First-principles data

CuIrGeS4 (space group Imma); GGA-PBEsol; volume: 17.1 Å³ per atom
Cd3 Cu1 Pt4 (space group I4/mmm, No. 139); r²SCAN; lowest optical phonon at the zone centre (negative if imaginary): 69.08 cm⁻¹
C1 Si7 (space group Pmm2, No. 25), -2.4% uniaxial deformation along [100]; HSE03; volume: 16.9 Å³ per atom
Ge2 In1 (space group C2/m, No. 12); HSE; density of states within about 0.4 eV of the Fermi level: 0.401 states/eV per atom